Calculated properties

Calculations on Heusler VMn2Al with GGA-PBE (remark: doubtful) yield a unit cell dimension a of 5.812 Å. In the lab, VMn2Al (Fm-3m) shows a = 5.897 Å (L2_1 Heusler, polycrystal, 298 K, annealed, X-ray diffraction).
With GGA-PBE, we obtain for a Ge-for-Ga substitution (Ge_Ga) (site 2 of 4) in Ga7P6As (No. 8) (1/14 substitution) a unit cell dimension a of 6.798 Å, a b-axis length of 27.51 Å, a cell length c of 3.942 Å, a mean dopant-site bond length (CN = 4) of 2.437 Å and a volumetric strain based on volume per atom of 1.139 %.
With r2SCAN+D3(BJ), we obtain for a 2D sheet of ordered Hf0.4Zr0.6S2 (No. 12) (number of layers: 2) a VBM depth below vacuum of 6.7 eV.
With revPBE, we obtain for the (001) surface of NiWO4 (P2/c) (5.0 Å film) a VBM depth below vacuum of 6.2 eV.